1. trigonal Ag₄AuIn (P3m1, trigonal): r2SCAN calculated band-gap energy 0.00 eV
2. rhombohedral FH₄K₅ (R3̄m, rhombohedral), +2.4% shear deformation between [0001] and [112̄0]: r2SCAN0 calculated direct band gap 5.733 eV
3. Bi4TeSO12 (C222): HSE06 (remark: doubtful: it includes the strain energy of another functional's geometry) mixing energy relative to Bi₂TeO₆ and Bi₂SO₆ in the Ccce structure 24.21 meV atom⁻¹
4. LuGaF6 (R-3): HSE06 calculated direct band gap 8.779 eV